Simulation summary

compound  symmetry  system  method  remark  mean atomic volume [A^3/atom]
Hf2 N2 O1  C2/m  -  PBEsol0  -  13.2
Co3 Cu1 Ti2  R-3m  -  DFT (r2SCAN)  doubtful: the cells may be in different spin or electronic states, so their differences needn't come from the stated change  12.8
Al6 Ga2 Gd1 La1  Amm2  -  hybrid DFT (HSE06)  -  20.2
Ag1 I5 Zn2  P1  under 4.5 GPa pressure  r2SCAN+D3(BJ)-ATM  -  30.0
Bi1 Cu3 Se4  C2/m  -  HISS  -  20.7
Bi4 Ge1 S1 Te6  P-3m1  -  r2SCAN+rVV10  -  32.1
Ag2 Br3 Cl2 Cs3  I4/mmm  ε_[110] = +2%, uniaxial  rev-vdW-DF2  -  37.8
Cu1 In3 Sr1  I4mm  -  DFT (PBEsol)  -  24.2